At the LDA level, intermetallic Ta₃Ir₄Ga in C2/m shows a V/N of 15.0 A^3/atom.
At the HSE06 level, ScCrTa₂O₈ (scandium chromium tantalum oxide) in Imm2 shows a net spin moment of 0.00 μ_B/atom.
At the r²SCAN level, intermetallic Ta₈Ni₃Al₁₃ in R-3m shows a degree of current spin polarization (negative when minority-spin dominated) of 0.00 %, a minimum plasma frequency over all directions of 2.38 eV, a maximum plasma frequency over all directions of 2.46 eV, a resistivity scaling figure of merit ρ_0 × λ of 32.4 10⁻¹⁶ Ω m², a ρλ figure of merit along the optimum axis of 30.7 10⁻¹⁶ Ω m² and a resistivity times electron mean free path along the axis where the product is largest of 33.3 10⁻¹⁶ Ω m².
At the r²SCAN level, OsBeSi (osmium beryllium silicide) in P3₁12 shows a crystallographic density D_x of 11.11 g/cm3, a decomposition energy (negative if stable) of 11 meV per atom and a cohesive energy of the solid of 6.03 eV per atom.
According to r²SCAN, the (3-11) surface of Zn₁₂Sn₅Si₇N₂₄ in P1 (remark: may be polar) has a surface energy of 1.90 J m-2.
According to r²SCAN, Ba₇PdIr₈F₄₈ (barium palladium iridium fluoride) in P1 (remark: the magnetic order is undecided) has a site magnetic moment (max.) of 0.56 μB, a spontaneous magnetization of 0.05 T and a lowest energy among non-FM spin configurations, referenced to FM of 0.0 meV per magnetic atom.
According to r2SCAN+rVV10, Mg₂ScTe₄ (magnesium scandium telluride) in R-3m has a V/N of 29.6 A^3/atom.
At the band alignment in G0W0 (on r2SCAN's bands) level, the (100) surface of LiTlO₂ (lithium thallium oxide) in I4₁/amd (against: TiO2) (remark: about 0.5 eV less on a face of like energy) shows a G0W0 conduction band offset at the most stable surface relative to rutile TiO₂ of 0.12 eV.
According to r2SCANh, NaBiNiWO6 in P21 has a calculated VBM–CBM gap of 3.45 eV.
At the r²SCAN level, TiTaN (titanium tantalum nitride) in P2₁/m shows a V/N of 12.8 A^3/atom.
According to r²SCAN, RbLiNb₂O₄ (rubidium lithium niobium oxide) in P-3m1 has a V/N of 11.5 A^3/atom.
According to r2SCAN+rVV10, RaB₆ (radium boride) in Pm-3m has a shear modulus G of 143 GPa and a Young's modulus E of 326 GPa.
At the r2SCAN+U level, Mg₃CdV₄F₁₆ (magnesium cadmium vanadium fluoride) in Cmmm shows an incompressibility of 103 GPa.
According to r²SCAN, Ru4Si7 in R3 has a net spin moment of 0.00 μ_B/atom.
According to HSEsol, Ag₈In₈SbTe₇S₇At in P1 has a calculated minimum direct band gap of 0.88 eV, a crystallographic density D_x of 5.80 g/cm3 and a decomposition energy (negative if stable) of 51 meV per atom.
At the r²SCAN level, Tb₂Ge₂O₇ in C2/m shows a shear modulus G of 49 GPa and a Young's modulus E of 131 GPa.